First-principles data

* AsB2Sb (space group Cm): evGW0@r²SCAN calculated direct band gap 1.305 eV
* Co-Cu-Al compound CoCu6Al (space group P4/mmm): r2SCAN (remark: doubtful: it includes the strain energy of another functional's geometry) ΔH_f 0.0 eV atom⁻¹
* CdPb2S2Se2Sn (space group Pm), (100) biaxial strain, ε = -0.8%: MACE-MPA-0 (machine-learned potential) volume per atom 26 Å3/atom
* Ce-Gd-In compound CeGd2In3 (space group P4/mmm): PET-OMat-S (machine-learned potential) shear modulus (VRH average) 19.31 GPa, modulus of elasticity (Hill average) 49.91 GPa, stiffness matrix element C11 55.65 GPa, stiffness matrix element C12 23.90 GPa, stiffness matrix element C13 48.40 GPa, stiffness matrix element C33 68.48 GPa